Simulation summary

According to PBEsol, MgCd2SSe2 in Imm2 has a calculated lowest direct bandgap of 1.152 eV. According to HSE06@PBE, Rb3SiH7 in P4/mbm has a calculated lowest direct bandgap of 4.120 eV.